First-principles data

- Nb8Li5O16 in P-3m1, No. 164: DFT-PBEsol volume 10.7 Å³/atom
- Nb5In2Te2 in I4/mmm: DFT-PBEsol shear modulus 30 GPa, Young's modulus 79 GPa
- Ti2GeSi in P21/m, interstitial He: DFT (r2SCAN) binding energy of one added He atom -3.62 eV, volume that one added He atom takes up 7.7 Å³, change of the cell's net moment with one He atom added 0.00 μB
- WBa2O2N2 in P21/c, No. 14: hybrid DFT (HSE06) calculated band gap 4.12 eV
- Ti3Pr2O9 in Pnma, No. 62: DFT (r2SCAN) volume 12.4 Å³/atom
- La2BiS in R-3m, (10-14) surface: r2SCAN+rVV10 work function 3.05 eV
- CuNa2SbS4 in I-4, No. 82: hybrid DFT (HSE06) volume 24.7 Å³/atom
- (310)-oriented Pd2Y3 surface in P4/mbm, No. 127: DFT (r2SCAN) work function 3.20 eV